compound	case	functional	remark	result
bare (0001) surface of α-Al$_{2}$O$_{3}$	surface Al atom (bonded to 6 O; 1.0 Å below the surface's top heavy atom; one of 7 alike)	PBEsol ΔSCF on r2SCAN+rVV10 geometries	its calibration, in a metal, may not carry over	core-level Al 2p3/2 binding energy (from the vacuum level, calibrated to one measured line) 78.01 eV
bare, unpassivated (110) RuAl	surface Al atom (bonded to 6 Ru and 4 Al, and to Al of the adsorbate; 0.1 Å below the adsorbate-free surface's top heavy atom) beside intact adsorbed AlMe2Cl, areal coverage of 1.00 per square nanometer	RPBE ΔSCF on r2SCAN+rVV10 geometries	its lab check passed, but had no case like this; its calibration, in a metal, may not carry over; at best metastable, as a reacted form is lower	core-level Al 2p3/2 binding energy (from the Fermi level, calibrated to one measured line) 71.83 eV